KYSiSe2S2 in P21 was studied in r2SCAN50 (remark: doubtful: it includes the strain energy of another functional's geometry), where its energy of mixing from KYSiS4 and KYSiSe4 in the P21 structure equals 3.555 meV/atom.
YKSiSe3S in #4 was studied in DFT-HSE06, where its energy of mixing from KYSiS4 and KYSiSe4 in the P21 structure equals -0.660 meV/atom.